4H-carborundum, Mg_Si-Oᵢ complex, 4H polytype, charge +1, spin 1/2, on the quasi-cubic site of Si, about C1 symmetry, nucleus: C with 3 Si at 1.86 to 1.87 Å and 1 Mg at 2.10 Å, with the most spin by HSE → ¹³C hyperfine tensor eigenvalue with the smallest absolute value -2.27 MHz, middle principal component of the carbon-13 HFC tensor (ordered by magnitude) -2.50 MHz, A(¹³C) principal value (largest in magnitude) 153 MHz, core spin-polarisation contribution to the ¹³C Fermi contact term -59.5 MHz
cubic diamond (carbon), Mg_C-N_C complex, charge 0, spin 1/2, about Cs symmetry, nucleus: C with 4 C at 1.52 to 1.55 Å, 2.29 Å from the atom with the most spin by HSE → ¹³C hyperfine tensor eigenvalue with the smallest absolute value 25.7 MHz, middle principal component of the carbon-13 HFC tensor (ordered by magnitude) 26.1 MHz, A(¹³C) principal value (largest in magnitude) 42.0 MHz, core spin-polarisation contribution to the ¹³C Fermi contact term -5.16 MHz